AuCu6Ge in P-6m2; MACE-MPA-0 (machine-learned potential); bulk modulus: 132 GPa
PdPt2Bi2 in R-3m; DFT-HSE06; bulk modulus: 118 GPa
L10 VPt; DFT-PBEsol; bulk modulus: 272 GPa
Sc4Se5S in Pm; DFT-PBEsol; bulk modulus: 44 GPa